First-principles data

DFT (r2SCAN) predicts that an O atom (bonded to 2 In and 1 Ga; 2.59 Å from the defect) at interstitial H (charge -1; as a hydroxyl; nearest metals Zn at 2.4 Å, Ga at 2.6 Å, In at 2.6 Å, In at 2.9 Å and Zn at 3.2 Å) in a-InGaZnO<sub>4</sub> (remark: such values missed their lab check; a learned potential made the glass; it may ionize in a larger cell; metals trap two of the electrons, and in HSE06 such forms are almost never as stable as charge +1; includes a lasting rearrangement of the glass) has an oxygen-17 quadrupolar coupling C_Q of 2.72 MHz and an electric field gradient asymmetry parameter of 0.79.